Simulation summary

| compound | symmetry | case | theory | remark | result | expt. |
|---|---|---|---|---|---|---|
| Mn5Si3-type Y5Si3 | - | Zn replacing Si (Zn_Si), 1 in 12 | r²SCAN | - | lattice constant a 8.459 Å; lattice constant c 6.432 Å; mean distance from the doped site to its 11 nearest neighbours 3.222 Å; change in volume per atom 0.629 % | - |
| BaHgSnS4 | Ama2 | Pb substituting for Ba, 1 in 4 | r²SCAN | doubtful: the cells may differ in a second way, such as a distortion that only some of them made, so their differences needn't come from the stated change | lattice constant a 10.91 Å; lattice constant b 10.79 Å; lattice constant c 6.654 Å; mean distance from the doped site to its 8 nearest neighbours 3.198 Å | - |
| YbPt3 | Pm-3m | - | r²SCAN | doubtful | lattice constant a 4.070 Å; mean distance to the nearest neighbour 2.878 Å; shortest distance between two atoms 2.878 Å | a = 4.045 Å (ordered Cu3Au type) |
| SnSb3Te6 | - | I replacing Te (I_Te) (site 3 of 6) in a sheet, 1 in 12 | r²SCAN | - | lattice constant a 4.292 Å; lattice constant b 7.480 Å; height between the outermost atoms 7.590 Å; mean distance from the doped site to its 6 nearest neighbours 3.310 Å; change in area per atom 1.281 % | - |
| CaSiN2 | I-42d | Sb replacing Si (Sb_Si), 1 in 16 | HSE | - | lattice constant a 5.238 Å; lattice constant c 7.147 Å; mean distance from the doped site to its 4 nearest neighbours 2.068 Å; change in volume per atom 2.360 % | - |
| Sc3Ir2Zn | P4/mmm | - | r²SCAN | - | lattice constant a 3.204 Å; lattice constant c 10.03 Å; density 9.429 g/cm³; mean distance to the nearest neighbour 2.792 Å; shortest distance between two atoms 2.769 Å | - |
| melilite-type Ba2FeGe2O7 | - | Bi replacing Ge (Bi_Ge), 1 in 8 | r²SCAN | - | lattice constant a 8.466 Å; lattice constant c 5.594 Å; mean distance from the doped site to its 4 nearest neighbours 2.191 Å; change in volume per atom 0.979 % | - |
| Cd2SeTe | Cm | - | r²SCAN | - | lattice constant a 30.33 Å; lattice constant b 4.493 Å; lattice constant c 7.764 Å; β of the conventional cell 104.8 ° | - |
| TiVAl2 | P4/mmm | Hf substituting for Ti, 1 in 9 | r²SCAN | - | lattice constant a 2.742 Å; lattice constant c 8.067 Å; mean distance from the doped site to its 12 nearest neighbours 2.849 Å; change in volume per atom 0.969 % | - |
| HfSn2S6 | P-3m1 | - | r2SCAN+D3(BJ) | - | lattice constant a 3.646 Å; lattice constant c 17.77 Å | - |
| AuSn4 | I41/a | - | r²SCAN | - | lattice constant a 6.347 Å; lattice constant c 13.00 Å; density 8.520 g/cm³; mean distance to the nearest neighbour 2.911 Å; shortest distance between two atoms 2.911 Å | AuSn4 (η, PtSn4 type, Aea2): density 9.2 g/cm³ |
| Sc6SnSe5 | C2/m | - | r²SCAN | - | lattice constant a 6.775 Å; lattice constant b 11.77 Å; lattice constant c 6.790 Å | - |
| Ba2Zn3In4Sn | P-4m2 | Sr replacing Ba (Sr_Ba), 10% Sr | r²SCAN | - | lattice constant a 4.766 Å; lattice constant c 11.69 Å; mean distance from the doped site to its 16 nearest neighbours 3.680 Å; change in volume per atom -0.663 % | - |
| ordered CdS0.6Te0.4 | Cm | - | r²SCAN | - | lattice constant a 7.524 Å; lattice constant b 4.344 Å; lattice constant c 17.96 Å | - |
| KNaGdTaO5 | P4/nmm | S replacing O (S_O) (4-fold site), 1 in 20 | GGA-PBEsol | - | lattice constant a 5.708 Å; lattice constant c 8.291 Å; mean distance from the doped site to its nearest neighbour 2.379 Å; change in volume per atom 3.317 % | - |
| VNiSi | P3m1 | - | GGA-PBEsol | - | lattice constant a 3.785 Å; lattice constant c 9.672 Å | - |
| MgZn2O3 | Pm | Hg substituting for Zn (site 4 of 4), 1 in 16 | r²SCAN | - | lattice constant a 5.587 Å; lattice constant b 3.251 Å; lattice constant c 7.929 Å; mean distance from the doped site to its 4 nearest neighbours 2.230 Å; change in volume per atom 1.711 % | - |
| WMoSi2 | P4mm | - | r²SCAN | - | lattice constant a 3.176 Å; lattice constant c 5.534 Å; density 9.994 g/cm³; mean distance to the nearest neighbour 2.571 Å; shortest distance between two atoms 2.568 Å | - |
| Mg2ScZn | P4mm | - | r²SCAN | - | lattice constant a 3.166 Å; lattice constant c 8.134 Å | - |
| Cr5S8 | C2/m | Se substituting for S (site 2 of 3), 1 in 16 | r²SCAN | not the ground state | lattice constant a 11.19 Å; lattice constant b 6.887 Å; lattice constant c 8.109 Å; mean distance from the doped site to its 3 nearest neighbours 2.448 Å; change in volume per atom 0.669 % | - |
| WAu5Zn2 | Fmmm | - | r²SCAN | - | lattice constant a 6.020 Å; lattice constant b 7.391 Å; lattice constant c 11.83 Å; density 16.39 g/cm³; mean distance to the nearest neighbour 2.772 Å; mean distance from Zn to its 12 nearest neighbours 2.856 Å | - |
| RuFeTe4 | P2/m | S replacing Te (S_Te) (3-fold site), 1 in 16 | r²SCAN | - | lattice constant a 5.260 Å; lattice constant b 3.936 Å; lattice constant c 6.309 Å; mean distance from the doped site to its 3 nearest neighbours 2.489 Å; change in volume per atom -1.927 % | - |
| Nb2MnSi2 | P4/mbm | Sb replacing Si (Sb_Si), 1 in 12 | r²SCAN | not the ground state | lattice constant a 6.554 Å; lattice constant c 3.588 Å; mean distance from the doped site to its 9 nearest neighbours 2.705 Å; change in volume per atom 2.586 % | - |
| Ga7AlP4As4 | P3m1 | Si replacing As (Si_As) (site 4 of 4), 1 in 12 | r²SCAN | - | lattice constant a 3.911 Å; lattice constant c 25.92 Å; mean distance from the doped site to its 4 nearest neighbours 2.385 Å; change in volume per atom -0.155 % | - |
| ordered Sn1.5Ge3.5C | Cm | Sb replacing Sn (Sb_Sn) (site 1 of 3), 1 in 9 | r²SCAN | - | lattice constant a 14.25 Å; lattice constant b 3.954 Å; lattice constant c 9.517 Å; mean distance from the doped site to its 4 nearest neighbours 2.635 Å; change in volume per atom 0.227 % | - |
| Au2SeCl2 | P-1 | Bi replacing Se (Bi_Se), 16.7% Bi | r2SCAN+D3(BJ) | - | lattice constant a 3.766 Å; lattice constant b 7.273 Å; lattice constant c 8.906 Å; mean distance from the doped site to its 4 nearest neighbours 2.799 Å; change in volume per atom 1.076 % | - |
| Zr8Ni15PdSb8 | P3m1 | - | r²SCAN | - | lattice constant a 8.424 Å; lattice constant c 8.332 Å | - |
| IrTe5 | - | (010) film, about 8 Å thick | GGA-PBEsol | - | lattice constant a 7.661 Å; lattice constant b 12.52 Å; mean distance to the nearest neighbour 2.641 Å; height between the outermost atoms 6.330 Å | - |
| WSTe | - | As replacing Te (As_Te) in a sheet, 1 in 12 | r²SCAN | - | lattice constant a 3.357 Å; lattice constant b 5.788 Å; height between the outermost atoms 3.782 Å; mean distance from the doped site to its 3 nearest neighbours 2.565 Å; change in area per atom -0.515 % | - |
| MoCoNi2Si5 | I-4m2 | - | r²SCAN | - | lattice constant a 3.763 Å; lattice constant c 16.91 Å | - |
| RuMn3S6 | R-3 | Ni replacing Mn (Ni_Mn) (site 1 of 2), 1 in 9 | r²SCAN | not the ground state | lattice constant a 6.002 Å; lattice constant c 16.35 Å; mean distance from the doped site to its 6 nearest neighbours 2.394 Å; change in volume per atom -1.272 % | - |
| zircon (ZrSiO4) | - | Be replacing Si (Be_Si), 12.5% Be | r²SCAN | - | lattice constant a 6.619 Å; lattice constant c 5.982 Å; mean distance from the doped site to its 4 nearest neighbours 1.616 Å; change in volume per atom -0.250 % | - |